crystal, symmetry, theory, X-ray linear dichroism (XLD) at the oxygen K edge [Mb], Bethe-Salpeter exciton binding energy Eb of the first O 1s absorption peak [eV]
Ag3NOF10, "P1, No. 1", BSE on r2SCAN, 14.44, 4.8
MgAlNOF6, Ima2, BSE on r2SCAN, 13.71, 7.6
Rb2RuNOF5, I4mm, BSE on r2SCAN, 9.62, 5.1
CO2-I, -, BSE on r2SCAN, 0.00, 6.0